Ga5AlP6 (P3m1), +0.5% equibiaxial strain in (0001) | GLLB-SC | calculated band gap: 2.16 eV
CdZnTe2 (R3m), -1.2% equibiaxial strain in (0001) | bond-order (force field) | energy difference ΔE with respect to the unstrained lattice: 1.617 meV/atom | mean in-plane stress σ_∥ (positive = tensile): -0.792 GPa
WMo (Cmmm), +1% equibiaxial strain in (001) | DFT-PBEsol | volume: 15.6 Å³/atom
NaCuH2S2 (Pccm) | DFT-PBE | volume: 17.1 Å³/atom
NbWMo2S8 (Imm2) | vdW-DF | electronic density of states near the Fermi level (within about 0.4 eV): 0.242 states/eV per atom
antifluorite magnesium stannide | PET-MAD-S 1.6+D3(BJ) (machine-learned potential) | K_0: 46 GPa [expt.: bulk modulus = 41.3 GPa (Voigt average from measured stiffnesses)]
epsilon-dititanium nitride, -1.6% equibiaxial strain in (001) | optB88-vdW | electronic density of states near the Fermi level (within about 0.2 eV): 0.503 states/eV per atom
BST50 (BaSrTi2O6) (I4mm), uniaxially strained by +4.5% along [100] | PET-OMAD-S (machine-learned potential) | volume: 12.5 Å³/atom